{"formula": "diamond-cubic Ge", "sg": "Fd-3m", "case": "In on Ge's site, charge -1", "xc": "DFT (PBEsol)", "separation between the indium atom and each of its 4 nearest germanium atoms [angstrom]": 2.55}